First-principles data

formula	space group	theory	remark	average DOS within approximately ±0.2 eV of the Fermi level [states/eV per atom]
tetragonal ordered HfGe$_{0.5}$Si$_{0.5}$Te	#115	PBE	doubtful	0.088